Within PBEsol, the solute In on the (111) surface of Cu [Fm-3m] (unreconstructed, with the A step (close-packed, with a square microfacet), on the vicinal (557) surface with terraces 12.4 Å wide, one In per 7.6 Å of step, with In as an adatom on the terrace, in an hcp hollow) is found to have a height relative to the unrelaxed terrace of 2.19 Å and a d_min(In-Cu) of 2.67 Å.
The silver impurity atom on the (111) facet of Ni [Fm-3m] (unreconstructed stepped (332) surface, 11.3 Å wide terraces, close-packed B steps with triangular microfacets, one first-layer Ni at the terrace center replaced by Ag every 7.3 Å parallel to the step) was studied in PBEsol, where its height relative to the unrelaxed terrace equals 0.42 Å and its d_min(Ag-Ni) equals 2.54 Å.